With PBEsol, we obtain for a cobalt atom occupying an aluminum lattice site in B3 aluminum antimonide (q = -1, 3 unpaired spins) (remark: its small supercell probably lowers the symmetry) a Co–Sb interatomic distance (4 closest Sb neighbours) of 2.51 Å and a Co–Sb stretching force constant for the 4 nearest Sb neighbors of 5.3 eV/Å².